r2SCAN predicts that PbY7N8 [Fmmm, no. 69] (near pair) (remark: doubtful) has an E_int of the pair (< 0 for attraction) of -0.016 eV.
HSE06 gives neutral Ca_i in VCaRbCl6 [P312, no. 149] (periodic cell with 27 atoms) (remark: doubtful: the run may have ended in a false, metastable or unconverged electronic or spin state) a calculated maximum gap around the Fermi energy of 3.045 eV, a calculated E_gap (HOMO-LUMO) of 3.045 eV and a largest local spin magnetic moment μ_spin of 2.254 μB.